DFT results

Formula, Case, Functional, Shortest W-Ir distance [Å], Bader charge of the W solute [e], "Expansion normal to the boundary, relative to the clean one [Å]"
W at the Σ3(111)[11̄0] symmetric tilt CTB of fcc Ir, "Ir-site substitution, solute areal density 3.12 nm⁻²", r2SCAN meta-GGA, 2.70, 1.35, 0.02